{"compound": "Be2Sn2P3Sb", "space_group": "C2", "method": "vdW-DF2", "bulk modulus B [GPa]": 56}
{"compound": "CuCN", "space_group": "P6mm", "system": "on the lattice of AuCN", "method": "LDA", "electron band mass [m_0]": 0.56}
{"compound": "ZnSiO3", "space_group": "Pnma", "method": "r²SCAN", "hole effective mass m_h* harmonically averaged over directions [m_0]": 1.963, "median optical excitation energy [eV]": 12.80}
{"compound": "TiVCu", "space_group": "Cmmm", "system": "on the lattice of HfTiCu", "method": "GGA-PBEsol", "density of states N(E) averaged over approximately E_F ± 0.2 eV [states/eV per atom]": 1.356, "spin polarization near the Fermi level [%]": 28.24, "highest spin moment of any atom [μB]": 0.895}
{"compound": "Zr4N3", "space_group": "R3m", "system": "-1.6% biaxial strain in the (0001) plane", "method": "LDA", "remark": "doubtful: the average over energy may be far from the value at the Fermi level itself, and can even change the other way", "density of states N(E) averaged over approximately E_F ± 0.2 eV [states/eV per atom]": 0.589}
{"compound": "CsUF6", "space_group": "R-3", "method": "GGA-PBEsol", "VRH shear modulus G [GPa]": 6.21, "polycrystalline Young's modulus (Hill) [GPa]": 15.60, "C11 [GPa]": 26.43, "C12 [GPa]": 6.69, "C13 [GPa]": 1.86, "C33 [GPa]": 23.31}
{"compound": "MnAlB", "space_group": "C2/m", "system": "+3.6% biaxial strain in the (001) plane", "method": "HISS", "calculated band gap [eV]": 0.56}
{"compound": "TiRh4Zn2Ge", "space_group": "P4/mmm", "system": "+2% biaxial strain in the (001) plane", "method": "AM05", "density of states N(E) averaged over approximately E_F ± 0.2 eV [states/eV per atom]": 0.342}
{"compound": "TiMn2S6", "space_group": "C2/m", "method": "LDA", "density of states N(E) averaged over approximately E_F ± 0.2 eV [states/eV per atom]": 0.382, "spin polarization near the Fermi level [%]": -23.73, "highest spin moment of any atom [μB]": 2.637}
{"compound": "TaW4V4", "space_group": "I4/mmm", "method": "SevenNet-0 (machine-learned potential)", "average volume per atom [Å3/atom]": 15.2}
{"compound": "Pt3AuBi8", "space_group": "R-3", "method": "r²SCAN", "calculated band gap [eV]": 0.00}
{"compound": "V4AuAlC2", "space_group": "P-6m2", "method": "TPSS", "remark": "doubtful: it includes the strain energy of another functional's geometry", "formation energy per atom [eV per atom]": -0.51}